Calculated properties

According to DFT (r2SCAN), the C-Cl pair (interstitial C and Cl on Mo's site) in Mo (No. 229) (108-site supercell, 2.39 Å apart, sharing no host neighbours, C beside 5 Mo) has a change in the relaxation volume on pairing of -2.0 Å³, a largest displacement of a host atom of 0.29 Å, a Bader charge of C of -1.30 e, a shortest C-Mo distance of 2.03 Å, a Bader charge of Cl of -0.78 e and a shortest Cl-Mo distance of 2.36 Å.
At the DFT (r2SCAN) level, the Cu-C pair (Cu on Rh's site and interstitial C) in Rh (No. 225) (108-site supercell, 3.32 Å apart, sharing 3 host neighbours, C beside 6 Rh) shows a change in the relaxation volume on pairing of -0.1 Å³, a largest displacement of a host atom of 0.10 Å, a Bader charge of Cu of 0.23 e, a shortest Cu-Rh distance of 2.66 Å, a displacement of Cu off the lattice site of 0.04 Å and a Bader charge of C of -0.56 e.
According to DFT (r2SCAN), the C-O pair (interstitial C and interstitial O) in Al1 Ru1 (No. 221) (CsCl type structure, 108-site supercell, 2.49 Å apart, sharing 1 host neighbour, C beside 2 Al and 4 Ru, O beside 2 Al and 2 Ru) has a change in the relaxation volume on pairing of 1.4 Å³, a largest displacement of a host atom of 0.46 Å, a Bader charge of C of -1.50 e, a shortest C-Al distance of 1.91 Å, a Bader charge of O of -1.40 e and a shortest O-Al distance of 1.76 Å.
According to DFT (r2SCAN), the Ru-O pair (Ru on Co's site and interstitial O) in Co (Fm-3m) (108-site supercell, 3.07 Å apart, sharing 3 host neighbours, O beside 6 Co, parallel moments) has a change in the relaxation volume on pairing of 0.0 Å³, a largest displacement of a host atom of 0.18 Å, a Bader charge of Ru of -0.32 e, a shortest Ru-Co distance of 2.50 Å, a displacement of Ru off the lattice site of 0.04 Å and a Bader charge of O of -1.16 e.